First-principles data

AgGaOTe (space group No. 160), at 2 GPa / rSCAN / average DOS within approximately ±0.2 eV of the Fermi level: 0.312 states/eV per atom
Ga3Al5N8 (space group P3m1), P3m1 order with 25% unlike pairs / SevenNet-0 (machine-learned potential) / average volume per atom: 11.0 Å^3/atom